Mg2MnBr6 [P-31m] by r²SCAN+U+rVV10 => shortest Mg–Br distance 2.67 Å, shortest Mn–Br distance 2.69 Å
InGeIBr4 [C2/m, no. 12] by r²SCAN+rVV10 => shortest In–Br distance 2.48 Å, shortest Ge–I distance 2.75 Å
Y4P3 [R-3m, no. 166] by r²SCAN+rVV10 => shortest Y–P distance 2.73 Å
Ta3SIBr6 [P3m1, no. 156] by r²SCAN+rVV10 => shortest Ta–S distance 2.40 Å, shortest Ta–Br distance 2.54 Å, shortest Ta–I distance 2.96 Å
MgTi2P3O12 [R-3c, no. 167] by DFT (r2SCAN) => shortest P–O distance 1.53 Å, shortest Ti–O distance 1.90 Å, shortest Mg–O distance 2.15 Å
ordered MoSe1.5S0.5 [P-6m2, no. 187] by r²SCAN+rVV10 => shortest Mo–S distance 2.43 Å, shortest Mo–Se distance 2.52 Å
C13H7CdNO5 [P-1, no. 2] by r²SCAN+rVV10 => shortest H–C distance 1.08 Å, shortest C–O distance 1.25 Å, shortest C–C distance 1.36 Å, shortest N–C distance 1.36 Å, shortest Cd–O distance 2.19 Å
Sc6As2S [C2/m, no. 12] by DFT (r2SCAN) => shortest Sc–S distance 2.50 Å, shortest Sc–As distance 2.79 Å